DFT results

the reaction 2 Ru(C6H6)(chd)(g) + 3 SiH2I2(g) → Ru2Si3(s) + 4 C6H6(g) + 5 H2(g) + 3 I2(g) (chd: 1,3-cyclohexadiene) was studied in r2SCAN+rVV10//rev-vdW-DF2 (remark: this method missed its lab check, putting depositions too far uphill), where its E_elec(products) − E_elec(reactants) equals -0.94 eV, its Gibbs free energy of reaction at 200 °C and 1 bar partial pressure of each gas equals -5.46 eV, its Gibbs free energy of reaction at 300 °C and 1 bar partial pressure of each gas equals -6.27 eV and its Gibbs free energy of reaction at 400 °C and 1 bar partial pressure of each gas equals -7.09 eV. thiophene adsorbed on bare Rh(111) (molecularly adsorbed at 1.01 per nm²) was studied in vdW-DF2 (remark: at best metastable, as a reacted form is lower in r2SCAN+rVV10), where its shortest bond from adsorbate S to surface Rh equals 2.37 Å. Within r2SCAN, V_O defect in amorphous InGaZnO4 generated with a cooling rate of 3 K/ps (site-averaged, E_F at the CBM, relative to ½O2) (remark: a learned potential made the glass; not checked against measurements) is found to have an E^f (q = +2) of 3.11 eV. one Si atom replacing C in the vicinity of the SiO2/4H-SiC(1-100) interface (interface 1, depth 0.2 Å into a-SiO2, CN(O) = 1, CN(Si) = 3) was studied in HISS (remark: one site in one model; includes a wider rearrangement of the stack; the same calculation in HSE06 missed its lab check), where its spacing of the (q/q−1) and (q+1/q) charge transition levels, U_eff = ε(q/q−1) − ε(q+1/q), at q = +1 equals 0.65 eV. Within ωB97M-V/SMD//B3LYP-D4, the aqueous cleavage of the In-N bond of InCl2(H2O)-NH2 (a cluster model of InN) by HBr (3 further explicit waters, etchant at 1 mol/L, its parts already together, a path on which the metal first binds the new group) (remark: this method missed its lab check; the metal has fewer neighbors than in many solids, so may react far more easily than its film; the metal may hold too few waters; ωB97M-V's barriers on metals are below measured ones) is found to have a contribution of the gas-phase electronic energy to Δ‡G at T = 25 °C of 39.1 kJ/mol, a continuum solvation contribution to the Gibbs energy of activation at 25 °C of 14.6 kJ/mol, a zero-point energy contribution to the Gibbs free energy of activation at 25 °C of -4.6 kJ/mol, a thermal enthalpy term in the activation free energy at 25 °C of -0.9 kJ/mol and a −TΔS contribution to ΔG‡ at 25 °C of 3.3 kJ/mol. one N atom replacing one O atom in amorphous In-Zn oxide (In:Zn atomic ratio 1:5) (O site originally coordinated by three Zn at 1.90, 1.91 and 1.92 Å and one In at 2.30 Å) was studied in r2SCAN (remark: a learned potential made the glass; not checked against measurements, and a related check on crystals missed; a single hole may be bound too weakly; one site in one model; may include the glass's own relaxation; the holes would rather be in the valence band), where its donor ionization energy (+/0) equals 1.00 eV and its transition level ε(+/0) measured from the VBM equals -0.09 eV. The reaction O-H* + Ru(EtCp)(NC4H4) → O-Ru(NC4H4)* + EtCpH (Ru(EtCp)(NC4H4) = (ethylcyclopentadienyl)(pyrrolyl)ruthenium) on amorphous Al2O3 film surface with an areal OH density of 7.2/nm² (1.11 nm² surface unit cell, gas-phase pressure of 10 Pa) was studied in transition-state theory on optB88-vdW//r2SCAN+rVV10 (remark: r2SCAN+rVV10 missed its lab check on sticking probabilities; a lower path may exist; an upper limit; one patch of a glass that a learned potential made; the slab has a lower form; with estimated vibrations), where its log10 of the net rate per site in s⁻¹ at 150 °C, for this reaction in the absence of competing ones equals -22.1, its log10 of the net rate per site in s⁻¹ at 250 °C, for this reaction in the absence of competing ones equals -14.7, its log10 of the net rate per site in s⁻¹ at 350 °C, for this reaction in the absence of competing ones equals -9.6 and its log10 of the net rate per site in s⁻¹ at 450 °C, for this reaction in the absence of competing ones equals -6.6. The removal of one surface atom as SiI2(g) on H-terminated Si(100)-(2×1), one H per dimer atom, after substituting I for 5.1 H per nm² (periodic surface cell, 1.18 nm² in area) was studied in RPBE//r2SCAN+rVV10 (remark: not checked against measurements; an upper bound), where its ΔE_removal at the most favorable site found, with any ligands drawn from the surface equals 3.86 eV. Within LAK on r2SCAN geometries, a Ga atom (bonded to 4 O; 3.14 Å from the defect) at an O vacancy (charge 0; the missing O was bonded to 3 Ga; nearest metals Ga at 1.5 Å, Ga at 1.7 Å, Ga at 2.0 Å, Ga at 2.8 Å and Ga at 3.1 Å) in Ga2O3 in the amorphous state (remark: such values missed their lab check; a learned potential made the glass) is found to have a gallium-71 quadrupolar coupling C_Q of 21.6 MHz. Within HSE06, a F_i-H_i pair in alpha-quartz silica [#154] (charge +1, spin 1/2, about C1 symmetry, nucleus: O with 2 Si at 1.60 to 1.63 Å, 2.45 Å from the atom with the most spin) (remark: HSE06, which gave the structure, may spread the hole too far) is found to have an oxygen-17 hyperfine interaction tensor eigenvalue closest to zero of 11.2 MHz, an oxygen-17 hyperfine interaction tensor eigenvalue with the middle absolute value of 11.3 MHz, an oxygen-17 hyperfine interaction tensor eigenvalue farthest from zero of -24.5 MHz and a core correction A_1c to the ¹⁷O Fermi-contact hyperfine coupling of 9.77 MHz. Within CCSD(T)//PBE0-D3(BJ), the gas-phase reaction SnMe3(tBu) → SnHMe3 + Me2C=CH2 (remark: not checked against measurements) is found to have a molar enthalpy of reaction, Δ_rH_m, at 298 K of 88.4 kJ/mol. Within RPBE, the point defect Ru_Al in monoclinic CuAl [#12] (the 4i Al position whose shortest interatomic distance is 2.43 Å, to Cu, lattice parameter β = 125°) (remark: not checked against measurements) is found to have a defect formation energy relative to the lowest-energy Ru site at the Cu-rich limit where a native defect becomes spontaneous of 1.66 eV, a defect formation energy relative to the lowest-energy Ru site at the Al-rich limit where a native defect becomes spontaneous of 2.45 eV and a ΔE_f relative to the most stable Ru site (midpoint chemical potentials) of 2.06 eV.